TaW$_{3}$Ir$_{2}$ (Cmmm); DFT (r2SCAN); bulk modulus: 316 GPa